{"formula": "tetragonal AsNpSe", "sg": "P4/nmm, No. 129", "xc": "PET-OMat-S (machine-learned potential)", "volume per atom [Å³/atom]": 22.2}